DFT results

Task: estimate the DD-r2SCANH with spin-orbit coupling result for TaBi3O7 in #20.
Answer: excess of the least direct gap over the band gap by DD-r2SCANH 0.07 eV